Computed values

A neutral P atom on As's site in clean GaAs(001)-c(4×4)β, strained by +3.0% in its plane (1.35 nm² slab cell) was studied in r2SCAN+rVV10 (remark: this method missed its lab check), where its segregation energy from the eighth atomic layer to the top atomic layer (negative if favourable) equals 0.34 eV, its segregation energy from the eighth atomic layer to the second atomic layer (a fourfold site next to two anions) (negative if favourable) equals 0.10 eV, its segregation energy from the eighth atomic layer to the second atomic layer (a threefold site next to one anion) (negative if favourable) equals 0.21 eV, its segregation energy from the eighth atomic layer to the fourth atomic layer (negative if favourable) equals -0.10 eV and its segregation energy from the eighth atomic layer to the sixth atomic layer (negative if favourable) equals 0.01 eV. Within r2SCAN+rVV10, a neutral Te atom on Si's site in H-covered Si(111) (1.15 nm² cell) (remark: this method missed its lab check) is found to have a segregation energy from the eighth atomic layer to the top atomic layer (negative if favourable) of 0.99 eV, a segregation energy from the eighth atomic layer to the fourth atomic layer (negative if favourable) of 0.05 eV and a segregation energy from the eighth atomic layer to the top atomic layer, with that site's H gone to the gas as ½ H2 (negative if favourable) of -1.54 eV. Within HSE06-D3(BJ)//r2SCAN+rVV10, a neutral Bi atom on Ge's site in hydrogen-passivated germanium (111) surface (1.25 nm² slab cell) (remark: r2SCAN+rVV10 missed its lab check) is found to have a segregation energy from the eighth atomic layer to the top atomic layer (negative if favourable) of 0.03 eV, a segregation energy from the eighth atomic layer to the second atomic layer (negative if favourable) of 0.14 eV, a segregation energy from the eighth atomic layer to the third atomic layer (negative if favourable) of 0.03 eV, a segregation energy from the eighth atomic layer to the fourth atomic layer (negative if favourable) of 0.02 eV and a segregation energy from the eighth atomic layer to the top atomic layer, with that site's H gone to the gas as ½ H2 (negative if favourable) of -1.59 eV.